DFT results

[r2SCAN meta-GGA] NaCuSnTeSe in Pnma, No. 62: net magnetic moment = 0.00 μB per atom
[r2SCAN meta-GGA] BaBi4Ti4O15 in P1, No. 1: net magnetic moment = 0.00 μB per atom
[r2SCAN meta-GGA] Cu5Sc3In2O10 in C2221: net magnetic moment = 0.00 μB per atom
[vdW-DF3-opt2] PbSnSeS in Cm: net magnetic moment = 0.00 μB per atom